r2SCAN gives an O atom (bonded to 2 In and 2 Zn; 3.66 Å from the defect) at interstitial H (charge +1; as a hydroxyl; nearest metals Zn at 2.4 Å, Zn at 2.5 Å, Zn at 2.6 Å, In at 2.7 Å and Zn at 2.9 Å) in amorphous-phase InGaZnO4 (remark: such values missed their lab check; a learned potential made the glass; includes a lasting rearrangement of the glass; the sign means little, as η is near 1) a C_Q (e²qQ/h) of ¹⁷O of -3.22 MHz and an EFG asymmetry parameter η of 0.91.
r2SCAN gives an O atom (bonded to 1 Ga and 2 Zn; 1.86 Å from the defect) at an O vacancy holding two H (charge +2; as one H on metal and a hydroxyl; the missing O was bonded to 2 In and 2 Zn; nearest metals Zn at 1.8 Å, In at 2.1 Å, In at 2.4 Å, Zn at 3.0 Å and Ga at 3.4 Å) in amorphous phase of In-Ga-Zn-O with 1:1:2 cation stoichiometry (remark: such values missed their lab check; a learned potential made the glass) a C_Q (e²qQ/h) of ¹⁷O of 5.44 MHz and an EFG asymmetry parameter η of 0.17.
HSE06 on r2SCAN geometries predicts that an O atom (bonded to 1 In, 1 Ga and 1 Zn at 1.82 to 2.08 Å) in amorphous phase of In-Ga-Zn-O with 1:3:2 cation stoichiometry (quenched sample no. 5, free of defects) (remark: such values missed their lab check; a learned potential made the glass) has a C_Q (e²qQ/h) of ¹⁷O of 5.81 MHz.
LAK on r2SCAN geometries gives an O atom (bonded to 4 Zn; 2.91 Å from the defect) at an O vacancy holding one H (charge +1; as H on metal; the missing O was bonded to 2 In and 2 Zn; nearest metals Zn at 1.9 Å, In at 2.1 Å, In at 2.9 Å, Zn at 3.1 Å and Ga at 3.1 Å) in amorphous phase of In-Ga-Zn-O with 3:1:2 cation stoichiometry (remark: such values missed their lab check; a learned potential made the glass) a C_Q (e²qQ/h) of ¹⁷O of 0.67 MHz.
HSE06 on r2SCAN geometries predicts that an O atom (bonded to 2 Ga and 1 Zn; 2.62 Å from the defect) at an O vacancy holding one H (charge +1; as H on metal; the missing O was bonded to 2 Ga and 1 Zn; nearest metals Ga at 1.8 Å, Zn at 2.2 Å, Ga at 2.8 Å, Ga at 3.1 Å and Ga at 3.3 Å) in amorphous gallium zinc oxide with an atomic Ga:Zn ratio of 2:1 (remark: such values missed their lab check; a learned potential made the glass) has a C_Q (e²qQ/h) of ¹⁷O of 4.80 MHz.
r2SCAN gives an O atom (bonded to 1 In, 1 Ga and 1 Zn; 2.79 Å from the defect) at interstitial H (charge -1; as a hydroxyl; nearest metals Ga at 2.4 Å, In at 2.6 Å, In at 2.6 Å, In at 2.6 Å and In at 2.9 Å) in amorphous phase of In-Ga-Zn-O with 2:2:1 cation stoichiometry (remark: such values missed their lab check; a learned potential made the glass; it may ionize in a larger cell; metals trap two of the electrons, and in HSE06 such forms are almost never as stable as charge +1) a C_Q (e²qQ/h) of ¹⁷O of 5.60 MHz and an EFG asymmetry parameter η of 0.19.
r2SCAN gives an O atom (bonded to 4 In at 2.09 to 2.25 Å) in amorphous indium zinc oxide with an atomic In:Zn ratio of 1:1 (quenched sample no. 4, free of defects) (remark: such values missed their lab check; a learned potential made the glass; the sign means little, as η is near 1) a C_Q (e²qQ/h) of ¹⁷O of 1.95 MHz and an EFG asymmetry parameter η of 0.92.
r2SCAN gives an O atom (bonded to 2 In and 1 Ga; 3.16 Å from the defect) at interstitial H (charge -1; as a hydroxyl; nearest metals Zn at 2.4 Å, In at 2.5 Å, In at 2.5 Å, In at 2.6 Å and In at 2.9 Å) in amorphous phase of In-Ga-Zn-O with 2:3:1 cation stoichiometry (remark: such values missed their lab check; a learned potential made the glass; metals trap two of the electrons, and in HSE06 such forms are almost never as stable as charge +1; includes a lasting rearrangement of the glass) a C_Q (e²qQ/h) of ¹⁷O of 5.97 MHz and an EFG asymmetry parameter η of 0.29.